Crystal, Space group, System, Functional, Ionization potential [eV]
Sb₄P₆Se₁₈ (100) surface, No. 14, "terminated by Se (out of 3 Se), with Sb, P, Se, 2 Se (out of 3 Se) and Se beneath, from the bulk band edges", r2SCAN+rVV10, 5.6